DFT results

## bare tetragonal SrTiO3(001), SrO-ended, ordered monolayer of C6H6O (R-OH → RO* + H*, R = phenyl, H* on a surface anion), 3.3 molecules per nm², 1 per cell
optB88-vdW on rev-vdW-DF2 geometries results
remark: this kind of calculation missed its lab check; such changes were mostly too negative
coating-induced work function change Δφ from the vacuum level shift under flat-band conditions: 2.14 eV

## H–Ge(111) (one H on each surface Ge), ordered monolayer of the alkyne C12H5F17 (Ge-H* + R-C≡CH → Ge-CH=CHR*, R = 1H,1H,2H,2H-perfluorodecyl), coverage 2.41 molecules nm⁻², 1 per surface cell
rev-vdW-DF2 results
remark: this kind of calculation missed its lab check; such changes were mostly too negative
coating-induced work function change Δφ from the vacuum level shift under flat-band conditions: 0.63 eV

## clean (001) surface of monoclinic WO₃, ordered monolayer of C6H6O (R-OH → RO* + H*, R = phenyl, H* on a surface anion), coverage 1.84 molecules nm⁻², 1 per surface cell
rev-vdW-DF2 results
remark: this kind of calculation missed its lab check; such changes were mostly too negative; protons moved, so the layer isn't quite the equation's product
coating-induced work function change Δφ from the vacuum level shift under flat-band conditions: -0.95 eV

## bare Ni(111), ordered monolayer of the carboxylic acid C11H5F17O2 (R-COOH → RCOO* + ½ H2, R = 1H,1H,2H,2H-perfluorodecyl), 2.4 molecules per nm², 1 per cell
r2SCAN+rVV10 on rev-vdW-DF2 geometries results
remark: this kind of calculation missed its lab check; such changes were mostly too negative
ΔWF upon coating: 0.41 eV

## bare hexagonal La2O3(0001), ordered monolayer of the thiol C4H10S (R-SH → RS* + H*, R = butyl, H* on a surface anion), 3.74 molecules per nm², 2 per cell
optB88-vdW on rev-vdW-DF2 geometries results
remark: this kind of calculation missed its lab check; such changes were mostly too negative; includes a rearrangement of the surface
coating-induced work function change Δφ from the vacuum level shift under flat-band conditions: -0.42 eV

## unmodified copper (110), ordered monolayer of the carboxylic acid C19H38O2 (R-COOH → RCOO* + ½ H2, R = octadecyl), coverage 3.72 molecules nm⁻², 1 per surface cell
r2SCAN+rVV10 on rev-vdW-DF2 geometries results
remark: this kind of calculation missed its lab check; such changes were mostly too negative; a thicker slab binds a little more weakly
ΔWF upon coating: -0.28 eV

## unmodified rhodium (111), ordered monolayer of the amine C18H39N (R-NH2 → RNH2*, R = octadecyl), coverage 4.02 molecules nm⁻², 1 per surface cell
BEEF-vdW on rev-vdW-DF2 geometries results
remark: this kind of calculation missed its lab check; such changes were mostly too negative
ΔWF upon coating: -2.79 eV

## bare Nb(110), ordered monolayer of the phosphonic acid C4H11O3P (R-PO(OH)2 → RPO3H* + ½ H2, R = butyl), 5.21 molecules per nm², 2 per cell
rev-vdW-DF2 results
remark: this kind of calculation missed its lab check; such changes were mostly too negative
ΔWF upon coating: -2.53 eV